near-interface V_Si at SiO₂/relaxed Si₀.₂₅Ge₀.₇₅(001), 1.0 Å into the Si0.25Ge0.75 from interface 1, at a site bonded to 1 Ge + 1 O + 2 Si
functional: HSE06
remark: one site in one model; one charge is only metastable; includes a wider rearrangement of the stack; its rebonding leaves an atom further out short of a bond; this method missed its lab check
thermodynamic charge transition level ε(+2/+1) referenced to the Si₀.₂₅Ge₀.₇₅ valence band maximum: -0.76 eV
(+2/+1) charge transition level below the CBM of Si₀.₂₅Ge₀.₇₅: 1.59 eV
ε(+2/+1) − E_VBM, a-SiO₂: 3.60 eV
CTL (+2/+1) depth below the a-SiO₂ CBM: 3.87 eV